O vacancy near the interface of SiO2 on the polar faces of 4H-SiC, a-SiO2/4H-SiC(000-1) C-face, interface 2, 2.5 Å into the a-SiO2, site bonded to 2 Si
functional: r²SCAN
remark: one site in one model; shallow levels aren't counted
stable charge state across the 4H-SiC band gap: 0.00 e